Simulation summary

A neutral missing phosphorus atom (VP) in zinc-blende InP (32-atom simulation cell) was studied in DFT (PBE) (remark: doubtful), where its M_tot per cell equals 0.323 μ_B and its maximum local spin moment equals 0.013 μ_B.
Bismuth incorporated on the tin sublattice (BiSn) (site 3 of 3) in HfSn3S8 (Cm) (sublattice concentration 1/6) was studied in r2SCAN+D3(BJ)-ATM (remark: doubtful: the moment doesn't fit the electron count, so bands are partly filled on this k-mesh), where its M_tot per cell equals 0.653 μ_B and its maximum local spin moment equals 0.067 μ_B.
Within PW91, a neutral copper interstitial defect (Cu_i) in Ag10SbPS8 (Cm) (40-atom simulation cell) is found to have a M_tot per cell of 0.929 μ_B and a maximum local spin moment of 0.310 μ_B.
Zinc incorporated on the aluminum sublattice (ZnAl) (site 2 of 3) in HAl5O8 (P63mc) (sublattice concentration 1/10) was studied in DFT (PBE), where its M_tot per cell equals 1 μ_B and its maximum local spin moment equals 0.189 μ_B.
Within DFT (PBEsol), copper incorporated on the magnesium sublattice (CuMg) in ordered Mg0.5Cd0.5S0.5Se0.5 (P3m1) (sublattice concentration 1/9) is found to have a M_tot per cell of 0.998 μ_B and a maximum local spin moment of 0.308 μ_B.
Silver incorporated on the strontium sublattice (AgSr) in rock-salt SrO (Fm-3m) (doped with 12.5% silver) was studied in DFT (PBEsol) (remark: doubtful), where its M_tot per cell equals 0.342 μ_B and its maximum local spin moment equals 0.083 μ_B.
Antimony incorporated on the sulfur sublattice (SbS) (site 1 of 4) in ordered W0.75Mo0.25S2 (Pmm2) (sublattice concentration 1/16) was studied in PBE+rVV10L (remark: doubtful: the moment doesn't fit the electron count, so bands are partly filled on this k-mesh), where its M_tot per cell equals 0.818 μ_B and its maximum local spin moment equals 0.103 μ_B.
Bromine incorporated on the sulfur sublattice (BrS) (site 1 of 3) in Rb2GeS3 (C2/m) (doped with 16.7% bromine) was studied in DFT (PBEsol), where its M_tot per cell equals 1 μ_B and its maximum local spin moment equals 0.162 μ_B.
Within DFT (r2SCAN), gallium incorporated on the silicon sublattice (GaSi) in zinc-blende SiC (sublattice concentration 1/27) (remark: doubtful: the moment doesn't fit the electron count, so bands are partly filled on this k-mesh) is found to have a M_tot per cell of 0.778 μ_B and a maximum local spin moment of 0.055 μ_B.
Arsenic incorporated on the carbon sublattice (AsC) (next to 1 Si and 3 Ti) in TiSiC2 (P63mc) (sublattice concentration 1/16) was studied in DFT (PBE) (remark: doubtful: the moment doesn't fit the electron count, so bands are partly filled on this k-mesh), where its M_tot per cell equals 0.873 μ_B and its maximum local spin moment equals 0.133 μ_B.
Within DFT (PBEsol), a neutral missing gallium atom (VGa) (next to 4 P) in Ga3P2As (P3m1) (24-atom simulation cell) is found to have a M_tot per cell of 1.08 μ_B and a maximum local spin moment of 0.122 μ_B.
Nitrogen incorporated on the oxygen sublattice (NO) (next to 2 Hf and 1 Sn) in HfSnO4 (Cmmm) (doped with 6.25% nitrogen and biaxially strained by -0.8% in the (010) plane (tetragonal {110})) was studied in mBJ, where its M_tot per cell equals 1 μ_B and its maximum local spin moment equals 0.587 μ_B.